DFT results

| Formula | System | Theory | Remark | Core-level N 1s binding-energy shift (relative to N bonded to 2 C and Hf in gaseous Hf(NEt2)4) [eV] | Initial-state part of the N 1s shift (relative to N bonded to 2 C and Hf in gaseous Hf(NEt2)4) [eV] | Final-state (screening) part of the N 1s shift (relative to N bonded to 2 C and Hf in gaseous Hf(NEt2)4) [eV] |
|---|---|---|---|---|---|---|
| OH-terminated α-cristobalite SiO2(101) bearing 4.9 single Si–OH groups per square nanometer | N atom (in C12H30HfN3; bonded to 2 C and Hf; one of 3 alike) of the adsorbed product of the step O-H* + Hf(NEt2)4 → O-Hf(NEt2)3* + HNEt2, θ = 0.61 nm⁻² | r²SCAN ΔSCF on r²SCAN+rVV10 geometries | not checked against measurements; the product may have lower forms | 0.29 | 0.74 | -0.45 |